Q: What does HSE06 hybrid DFT give for SrRh<sub>2</sub>(P<sub>2</sub>O<sub>7</sub>)<sub>2</sub> (P-1)?
A: The computed energy band gap is 3.46 eV.

Task: estimate the HSE06 hybrid DFT result for K<sub>3</sub>TaF<sub>8</sub> (P6<sub>3</sub>mc).
Answer: computed minimum direct band gap 5.89 eV, computed band gap in the presence of spin-orbit coupling 5.83 eV and computed smallest direct gap including spin–orbit coupling (SOC) 5.83 eV

Q: What does HSE06 hybrid DFT give for Na<sub>3</sub>LiRuO<sub>5</sub> (P-1)?
A: The computed minimum direct band gap is 1.55 eV.

Task: estimate the r²SCAN+rVV10 shifted to the HSE06 gap result for C<sub>18</sub>H<sub>10</sub>FeN<sub>4</sub> (P-1).
Answer: computed blueshift of the absorption onset from the bandgap 0.01 eV, direct-transition absorption onset at α = 10 × 10⁴ cm⁻¹ 2.06 eV and photovoltaic efficiency limit of a 0.5 μm film from direct optical transitions 13.2 %

Task: estimate the r²SCAN+rVV10 result for BaAsN (C2/m).
Answer: wavelength at the reflectance minimum 590 nm and reflectance R(λ<sub>dip</sub>) 16 %

Q: What does r2SCAN meta-GGA give for La<sub>4</sub>Mg<sub>5</sub>Co<sub>2</sub> (P2/m)?
A: The mean Bader charge on lanthanum atoms is 0.88 e, the mean Bader charge on magnesium atoms is 0.01 e and the mean Bader charge on cobalt atoms is -1.79 e.

Q: What does r2SCAN meta-GGA give for TiTa5W6 (Immm)?
A: The computed energy band gap is 0.00 eV.

Task: estimate the r2SCAN meta-GGA result for Ti<sub>3</sub>VC<sub>2</sub> (Imma).
Answer: main component V<sub>zz</sub> of the EFG tensor at V 8.75 ×10²¹ V/m², vanadium electric field gradient (EFG) asymmetry parameter 0.79, absolute value of the nuclear quadrupole coupling constant of vanadium 11.0 MHz and max. NQR freq. (V) 2.20 MHz

Q: What does r2SCAN meta-GGA give for cubic Laves phase NpIr<sub>2</sub>?
A: The nearest-neighbour Ir–Ir distance is 2.68 Å and the d<sub>NN</sub>(Np–Ir) is 3.14 Å.

Task: estimate the r2SCAN meta-GGA result for AgBi2PdO6 (R3).
Answer: Ag magnetic moment 0.09 Bohr magnetons and Pd magnetic moment 0.07 Bohr magnetons

Task: estimate the r²SCAN+rVV10 result for La5As4Br (I4/m).
Answer: CIELAB lightness 62, CIE a* -4, CIELAB b* 2 and C*<sub>ab</sub> 5

Task: estimate the r2SCAN meta-GGA result for argyrodite Li<sub>6</sub>O(PO<sub>4</sub>)Cl.
Answer: Bader volume averaged over Li sites 3.2 Å3, Bader volume averaged over P sites 2.7 Å3, Bader volume averaged over O sites 16.9 Å3 and Bader volume averaged over Cl sites 31.9 Å3

Task: estimate the r2SCAN meta-GGA result for Mg<sub>4</sub>In<sub>10</sub>Ga (I4/m).
Answer: C<sub>abs</sub>/V of a small sphere in water (400–700 nm) 10 μm²/μm³ and C<sub>abs</sub>/V of a small sphere in water (700–1350 nm) 1.6 μm²/μm³

Q: What does r2SCAN meta-GGA give for Tl2SnClF5 (I4mm)?
A: The r2SCAN band gap before spin-orbit correction is 4.27 eV.

Task: estimate the r2SCAN meta-GGA result for YScAu4 (P4/mmm).
Answer: DOS at E<sub>F</sub> 0.35 per eV per atom

Task: estimate the r2SCAN meta-GGA result for Ca2PdZn4Si3 (P-4m2).
Answer: DOS at E<sub>F</sub> 0.29 per eV per atom